Simulation summary

## Cu2Sb-type manganese aluminum germanide, (001) surface plane, 11.7 Å thin film
PW91 results
net moment: 0.71 μB/atom